Simulation summary

[PBEsol] W (space group Im-3m), Au on W's site at the ⟨100⟩ edge dislocation, Burgers vector ⟨100⟩, line along ⟨011⟩, glide plane (011), one defect per 8.9 Å of line: distance between Au and its closest neighboring atom at the core = 2.63 Å, Löwdin charge on Au at the dislocation core = 0.54 e, distance of the lowest-energy site from the dislocation core centre = 1.6 Å, excess Voronoi volume of the lowest-energy site, evaluated in the undecorated dislocation core = 24.5 %
[r2SCAN+rVV10//rev-vdW-DF2] SiH₃SiH₂ on Si/Ti-terminated Ti₅Si₃(0001) (remark: the same calculation in rev-vdW-DF2 missed its lab check; run without spin, with rev-vdW-DF2's change with spin added; the program warned about an electronic state): energy of formation from SiH₄(g) and H₂(g) = -2.59 eV
[r²SCAN] wurtzite ZnO with Cd on 8.33% of the cation sites, (0001) film at 0% biaxial strain, one quasi-random Zn44Cd4O48 cell (remark: the same calculation in r2SCAN+rVV10 missed its lab check): ε_∞,⊥ = 4.52, high-frequency dielectric constant parallel to the c axis = 4.58
[r²SCAN] Ga₂O₃ in the amorphous phase, O atom (bonded to 3 Ga; 2.36 Å from the defect) at an O vacancy (charge +2; the missing O was bonded to 3 Ga; nearest metals Ga at 1.9 Å, Ga at 2.1 Å, Ga at 2.4 Å, Ga at 3.5 Å and Ga at 3.5 Å) (remark: not checked against measurements; a learned potential made the glass; without the cell's charged background, about 0.2 eV higher per unit of positive charge; with the core hole its sign may differ): initial-state chemical shift of the O 1s binding energy from its mean in the defect-free film = 0.22 eV, initial-state ΔBE(O 1s) vs. the same atom without the defect = 0.45 eV
[r2SCAN on HSE06 geometries] hexagonal GaN, W interstitial, +1 charge state, S = 1/2, symmetry close to Cs: spin population summed over all Ga atoms = 0.16 electrons, spin population summed over all N atoms = 0.25 electrons, spin population summed over all W atoms = 0.59 electrons
[harmonic transition-state theory on optB88-vdW//rev-vdW-DF2] reaction Cu(C2H5)* + H* → Cu* + C2H6* on Al/Cu-terminated θ-CuAl2(101) (remark: the same calculation in rev-vdW-DF2 missed its lab check on barriers): log10 of the forward rate coefficient in s⁻¹ per surface site at 200 °C, for unit coverages of the reactants = 2.0, log10 of the forward rate coefficient in s⁻¹ per surface site at 300 °C, for unit coverages of the reactants = 4.1, log10 of the forward rate coefficient in s⁻¹ per surface site at 400 °C, for unit coverages of the reactants = 5.5, log10 of the site-normalized backward rate constant in s⁻¹ at unit coverages, 300 °C = -1.0
[harmonic transition-state theory on r2SCAN+rVV10//rev-vdW-DF2] the reaction Ni(CH2CHCH2)2* → Ni(CH2CHCH2)(CH2CHCH)* + H* on Ni-terminated δ-Ni2Si(100) (axes b < a < c) precovered with 2.9 N(CH3)2 per nm², 1.05 nm² cell (remark: the same calculation in rev-vdW-DF2 missed its lab check on clean surfaces' barriers; the layer rearranges into a higher form than its reference, and a lower one may exist; an adsorbed state may be short-lived; may be too fast, as any rise to the separated fragments isn't counted): log10 k_fwd (s⁻¹) at 200 °C = 7.5, log10 k_fwd (s⁻¹) at 300 °C = 8.4, log10 k_fwd (s⁻¹) at 400 °C = 9.0
[DD-r2SCAN] alpha-quartz SiO₂, Ga–Zr complex (Ga_Si–Zr_Si), spin-polarized, total moment 2 μB at charge state +1 and 1 μB at charge state 0, not the lowest-energy structure but a metastable one at charge state 0 (remark: it has rearranged away from the named sites; the same atoms are lower as another defect): total mass-weighted distortion ΔQ (+1/0) = 14.02 amu^½ Å, largest single-atom relaxation between charge states +1 and 0 = 1.25 Å